First-principles data

Crystal  Space group  System  Theory  Remark  Result
Al₅Si(101̄0) surface  P6̄2m, #189  4.2 Å film  LDA  doubtful  density of states within about 0.2 eV of the Fermi energy 0.497 states/eV per atom
WHfSi₂C₄  P3m1, #156  -  r²SCAN  -  density of states within about 0.4 eV of the Fermi energy 0.330 states/eV per atom